First-principles data

r2SCAN gives ZrFe5O3 (P31m) a computed bandgap of 0.0 eV. rVV10 predicts that Sc2H2IBr3 (P3m1) has an electron effective mass of 1.61 m0.